First-principles data

dissociation of adsorbed Nb(CH3) into adsorbed Nb and adsorbed CH3 on the Si-terminated NbSi2(10-12) surface; rev-vdW-DF2 (remark: this method missed its lab check; the saddle has no imaginary mode on a rigid slab; an earlier saddle may be higher; the saddle is mainly another motion than the bond's breaking); energy barrier for the surface reaction from the adsorbed initial state: 0.56 eV
gas-phase abstraction Ti(N(CH3)2)4 + CH3 → Ti(CH3NCH2)(N(CH3)2)3 + CH4; ωB97M-V//ωB97X-D3(BJ); transmission coefficient κ (Eckart tunneling, highest TS, 100 °C): 4.2; transmission coefficient κ (Eckart tunneling, highest TS, 200 °C): 2.4; transmission coefficient κ (Eckart tunneling, highest TS, 300 °C): 1.8; transmission coefficient κ (Eckart tunneling, highest TS, 400 °C): 1.5
am-Ga2O3, Ga atom (neighbours O at 1.90, 1.93, 1.94, 1.94, 2.05 and 2.16 Å; nearest metal Ga at 2.99 Å; 4.32 Å from the defect) at an O vacancy (charge +1; the missing O was bonded to 3 Ga; nearest metals Ga at 1.9 Å, Ga at 2.3 Å, Ga at 2.9 Å, Ga at 3.2 Å and Ga at 3.5 Å); LAK on r2SCAN geometries (remark: a learned potential made the glass; this form is never the stable one in HSE06); s-projected atomic spin population (PAW sphere): 0.001 electrons; on-site p spin magnetisation within the PAW radius: -0.001 electrons; net spin of d character in the atom's projector augmented-wave sphere: 0.001 electrons
the gas-phase dissociative ionization e⁻ + Ge(OH)(OiPr) → Ge(OH) + OiPr⁺ (rearranged) + 2 e⁻; PBE0-D3(BJ)//ωB97X-D3(BJ) (remark: not checked against measurements); reaction threshold energy from thermochemistry at 0 K: 9.54 eV
LiF (bulk) [Fm-3m], etch reaction LiF(s) + CH3OH(g) → Li(OCH3)(g) + HF(g); rev-vdW-DF2//r2SCAN+rVV10 (remark: only r2SCAN+rVV10 has a lab check's verdict); ΔE_rxn per atom removed (overall reaction): 3.43 eV
SiI4 adsorbed on Ni/Si-terminated NiSi(111); detailed balance with unit sticking on rev-vdW-DF2 (remark: this method missed its lab check on binding energies; some starts fell apart, so it may be short-lived); log10(kd/s⁻¹) for desorption at 200 °C: 9.1; log10(kd/s⁻¹) for desorption at 300 °C: 10.4; log10(kd/s⁻¹) for desorption at 400 °C: 11.3
fcc Cu(111) / 3 atomic planes of Ta-terminated WC-type TaN(0001) / fcc Cu(111) junction, bottom-to-top order, 4:3:4 commensurate interface supercell (surface cells per layer), max. strain 0.4%, layer-to-layer twist of close-packed rows 30°, then 30°, top electrode twinned with respect to the bottom one; PBEsol + Landauer transport (remark: the same calculation in r2SCAN missed its lab check on sharp joins of pure metals; an idealized interface); RA product: 1.69 fΩ m²; average probability of electron reflection: 65.4 %; specific Landauer conductance (per unit area): 0.3870 ×10¹⁵ S/m²
Cu (copper) [No. 225], unsupported nanowire of diameter 0.48 nm with its axis along [110], made, 4 atoms per unit cell; RPBE on rescaled r2SCAN geometries (remark: this method missed its lab check on elements' work functions); WF: 4.29 eV